Calculated properties

Formula  Space group  Method  Compression modulus [GPa]
triclinic La3YCr4O16  P1  r2SCAN+U  118